First-principles data

Calculations on Rh(acac)(CO)2 adsorbed on Rh(211) precovered with 1.7 acac per nm² (1.78 nm² cell, acac: acetylacetonate) with optB88-vdW//rev-vdW-DF2 (remark: the same calculation in rev-vdW-DF2 missed its lab check on clean surfaces) yield an adsorption energy ΔE$_{ads}$ (exothermic negative) of -3.31 eV. Calculations on HCO adsorbed on (321)-oriented molybdenum after prior adsorption of 2.4 C₅H₅ groups per nm² (cell cross-section 1.67 nm^2) with RPBE//rev-vdW-DF2 (remark: the same calculation in rev-vdW-DF2 missed its lab check on clean surfaces; the layer rearranges into a lower form than its reference; the clean surface's cell may differ in width) yield a ΔE$_{ads}$ relative to the clean surface (positive = weaker adsorption) of 0.24 eV. Calculations on a calcium-on-zirconium substitution next to a carbon-on-oxygen substitution in m-ZrO$_2$ (charge +4, at a 3-fold site of O, C1 symmetry, local vibrational mode: the 3rd highest of 4, mostly of atoms other than the defect's C) with HSE06 at r2SCAN's lattice (remark: its lab check passed, but had no case like this) yield a harmonic wavenumber of 1134 cm-1. Calculations on the band of the bend of GeH bonded to three Si (2 modes per cell) at the reacting site after the step O-H* + HfCl4 → O-HfCl3* + HCl on Si$_{0.5}$Ge$_{0.5}$(100), dimers OH-terminated on Si and H-terminated on Ge, alternating sides along the row (supercell cross-section 1.2 nm²) with rev-vdW-DF2 (remark: not checked against measurements; one random arrangement of the alloy; the product may have lower forms) yield an integrated IR absorption intensity per cell, polarised along the surface normal of 0.8 km/mol. Calculations on one impact of a neutral 50 eV Ar atom on clean (110)-oriented tungsten surface (perpendicular incidence, impact site 0.1 Å from the centre of the largest hollow among the top atoms, path missing one top W by 1.57 Å and another top W by 1.73 Å, slab temperature 0 K) with r2SCAN molecular dynamics (remark: one trajectory, not a mean) yield an Ar kinetic energy after reflection of 9.25 eV, a scattered Ar energy normalized to its incident energy of 18.5 %, an Ar reflection angle (from the surface normal) of 28 degrees and an angle between the incident and final velocities of the scattered Ar of 152 degrees. Calculations on the reaction P=O + HCl → P(Cl)-OH of one molecule with one P=O bond in phosphosilicate glass with one P to eight Si (modelled as Si32P4O74) (at one 1.45 Å bond picked as typical, with the attacked P bonded to O at 1.45, O at 1.55, O at 1.55 and O at 1.59 Å, and the double bond's O to 1 P) with PBE0-D3(BJ) on r2SCAN+rVV10 geometries (remark: the same calculation in r2SCAN+rVV10 missed its lab check on reaction energies; the glass is a bond-switching model) yield an energy of reaction from the separated gas molecule and glass, negative when energetically favored of 0.97 eV. Calculations on an antiparallel GaSe-type InS/ZrSe$_2$ heterobilayer (InS on top) in AbC/BaaB stacking (stacking sequence read from the bottom up, capital letters denote anions, lattice-matched by strain) with HSE06-D3(BJ) on r2SCAN+rVV10 geometries (remark: not checked against measurements; sensitive to the layer spacing, which this method didn't relax) yield an energy relative to AbC AccA stacking of 14.21 meV per unit cell. With r²SCAN, we obtain for O-deficient site (V_O) with 2 H added, close to the a-Hf$_{0.5}$Zr$_{0.5}$O$_2$/a-SiO$_2$ interface (1.2 angstroms inside the Hf$_{0.5}$Zr$_{0.5}$O$_2$ (amorphous) from interface 1) (remark: one site in one model; the passivant doesn't stay bonded at the defect; a nearby site is lower; a lower state of another sort isn't counted; its depth differs with its charge; the same calculation in HSE06 missed its lab check) a Fermi level above the amorphous Hf$_{0.5}$Zr$_{0.5}$O$_2$ VBM at which charge states +4 and +2 have equal formation energy of 1.72 eV. Calculations on an O atom (bonded to 4 In; to 3 In without the defect; 2.33 Å from the defect) at an O vacancy with one H 3.7 Å away (charge -1; as H on metal; the missing O was bonded to 3 In; the metals nearest to the vacant site are In at 1.9 Å, In at 2.0 Å, In at 2.4 Å, In at 2.7 Å and Zn at 4.0 Å) in amorphous indium zinc oxide with an atomic In:Zn ratio of 5:1 with r²SCAN (remark: not checked against measurements; a learned potential made the glass; the structure isn't a minimum in HSE06; it may ionize in a larger cell; metals trap two of the electrons, and in HSE06 such forms are almost never as stable as charge +1; without the cell's charged background, about 0.2 eV higher per unit of positive charge; with the core hole its sign may differ) yield an initial-state O 1s core-level binding energy shift relative to the O average in the defect-free film of -0.18 eV and an initial-state O 1s core-level binding energy shift relative to the same atom in the defect-free structure of 0.09 eV. With HISS, we obtain for interstitial H in the near-interface region of the Al$_2$SiO$_5$/GaN(0001) system (in the GaN layer, 3.9 Å from its Ga-polar (0001) boundary with Al$_2$SiO$_5$ (interface 1), +1 state bonded to 1 N, -1 state to 3 Ga) (remark: one site in one model; a metastable level in HSE06; the H stays a proton, with its electrons on the stack's own atoms; the same calculation in HSE06 missed its lab check) a (+1/0) charge transition level above the VBM of GaN of 4.00 eV. With HSE06 ΔSCF on r2SCAN geometries, we obtain for silicon on a lattice site next to boron on a lattice site in cubic diamond (C) (charge +1, atom: C with 1 B at 1.53 Å and 3 C at 1.53 to 1.61 Å, 1.5 Å from the defect) (remark: such values missed their lab check; one k-point can split like atoms by about 0.3 eV) a C 1s core-level shift relative to the perfect crystal of 0.48 eV. Calculations on the reaction Al(dmap)(CH3)2* → Al(CH3)2* + dmap* on Al/Cu-terminated η2-CuAl(001) (axes b < c < a) (dmap: 1-dimethylamino-2-propoxide) with r2SCAN+rVV10//rev-vdW-DF2 (remark: the same calculation in rev-vdW-DF2 missed its lab check; the barrier may be too low, as DFT didn't follow the whole path) yield an activation barrier relative to the adsorbed reactant of 1.21 eV and a TS energy vs. gas-phase reactant of -0.94 eV. Calculations on the recoil ejection of Cl from the surface of rearranged form of amorphous InGaZnO4 with OH, then modified (added HCl: 0.9 per nm²) (kick along the outward normal to the Cl atom, which has 1 Cl-In bond to the surface and is outermost, 1.16 nm² cell at 0 K) with r2SCAN+rVV10 on r2SCAN geometries (remark: not checked against measurements; a learned potential made the glass) yield a ΔE for removal of neutral Cl to infinity (all atoms frozen) of 4.34 eV. Calculations on the aqueous cleavage of the Cd-S bond of Cd(OH)(H2O)2-SH (a cluster model of CdS) by HBr (3 further explicit waters, etchant at 1 mol/L, its parts already together, a path on which the metal first binds the new group) with ωB97M-V/SMD//B3LYP-D4 (remark: this method missed its lab check; the change with temperature is unreliable; the metal has fewer neighbors than in many solids, so may react far more easily than its film; the metal may hold too few waters; ωB97M-V's barriers on metals are below measured ones) yield a Δ‡G at 80 °C (greatest increase from the reactants or any preceding local minimum) of 54.5 kJ/mol and a log10 of the Eyring rate constant per bond (s⁻¹) at 80 °C and 1 M preassociated etchant of 4.8. Calculations on the reaction SiHCl3(g) → SiCl3* + H* (dissociative adsorption; SiCl3 goes to the Sn atom and H to the Ge atom) at the two atoms of one dimer (bare Ge and bare Sn) on clean Ge(001)-2×1 (2.56 nm² cell) with r2SCAN+rVV10 yield a length of the newly formed Si-Sn bond in the product of 2.58 angstrom and a length of the newly formed H-Ge bond in the product of 1.54 angstrom. Calculations on interstitial P in HfN in Fm-3m (most stable site, P takes a site of N and pushes that atom out, P next to 1 N, host N displaced off the lattice sites, P taken from P2 gas) with r²SCAN (remark: not checked against measurements; the small cell strains the interstitial, raising its energy) yield an energy of solution ΔE$_{sol}$ (ZPE not included) of 5.24 eV and a ZPE-corrected solution energy of 5.31 eV.